First-principles data

* CaYFeO4 (Cmc21), (100) surface: r2SCAN+U (remark: may be polar) surface energy 1.94 J/m²
* (101)-oriented MnMgB4 surface (Pbam, no. 55): r2SCAN meta-GGA surface energy 2.37 J/m²
* (011)-oriented MnTlCs6O6 surface (P21/m, no. 11): r2SCAN meta-GGA (remark: perhaps lowered by a distortion) surface energy 0.22 J/m²
* (10-14)-oriented Zr4Hf3Sc8ZnN16 surface (R3m, no. 160): r2SCAN meta-GGA surface energy 1.48 J/m²